{"formula": "Ni6PbSb", "sg": "P4/mmm", "xc": "r2SCAN meta-GGA", "remark": "doubtful: it includes the strain energy of another functional's geometry", "E_form [eV atom⁻¹]": 0.03}
{"formula": "BaCOSi", "sg": "P3m1", "xc": "SevenNet-0 (machine-learned potential)", "frequency of the lowest Γ-point optical mode (negative values denote imaginary frequencies) [1/cm]": 91.24}